Simulation summary

MACE-MPA-0 (machine-learned potential) predicts that wurtzite gallium arsenide (space group P63mc) (-1% (10-10) biaxial strain) has a frequency of the lowest Γ-point optical mode (negative values denote imaginary frequencies) of 64.50 cm^-1.

DFT (PBEsol) gives ScPdSn (space group F-43m) (in the ThPdSn lattice) a frequency of the lowest Γ-point optical mode (negative values denote imaginary frequencies) of 95.94 cm^-1.